| Compound | Space group | System | Method | Remark | Result |
|---|---|---|---|---|---|
| W3Mo2 | C2/m | (001)-oriented surface, 10.0 Å film | DFT-PBEsol | - | work function 3.94 eV |
| CoNiSi4 | C2/m | (100) surface, 18.5 Å film | DFT-PBE | - | work function 4.90 eV |
| Y4Sc2InGaN8 | Cm | - | DFT-PBEsol | - | electron effective mass 0.31 electron masses |
| Sn3SiGe4 | P-43m | - | PBE+D3(BJ) | doubtful | density of states within about 0.4 eV of the Fermi level 0.050 states/eV per atom |
| Cd2Zn2SeS3 | Fmm2 | - | PET-OMat-S+D3(BJ) (machine-learned potential) | - | shear modulus (Hill average) 22.58 GPa; Young's modulus (Hill average) 60.58 GPa; highest zone-centre vibration of the computed cell 306.3 cm⁻¹; energy of mixing from CdZnS2 and CdZnSe2 in the P-4m2 structure 3.481 meV/atom |
| TaNbN | P31m | Sb replacing Ta, 16.7% Sb | DFT-r2SCAN | - | density of states within about 0.4 eV of the Fermi level 0.364 states/eV per atom |
| ZnAl2SnO6 | P-3m1 | In substituting for Al, 1 in 8 | DFT-PBEsol | - | lattice constant a 3.132 Å; mean distance from the doped site to its 4 nearest neighbours 2.054 Å; change in volume per atom 0.932 % |
| TaWN2 | P-6m2 | (11-20)-oriented surface, 8.7 Å film | PET-OMAD-S (machine-learned potential) | - | surface energy 2.42 J/m² |